Calculated properties

Crystal; Case; Theory; Remark; Activation barrier from the separately adsorbed reactants [eV]
reaction of CuI* with B* forming Cu* and BI* on Cu(111); -; RPBE//rev-vdW-DF2; "the saddle is only one stage's, and another may be higher; a lower minimum lies just before the saddle; DFT didn't follow the whole path; the top lies below the separated reactants or products"; -0.50
the reaction hfac* + H2O2* → Hhfac* + OOH* on Rh(111); Hhfac: hexafluoroacetylacetone (enol), hfac: hexafluoroacetylacetonate; optB88-vdW//rev-vdW-DF2; "the same calculation in rev-vdW-DF2 missed its lab check; a lower minimum lies just before the saddle"; 0.15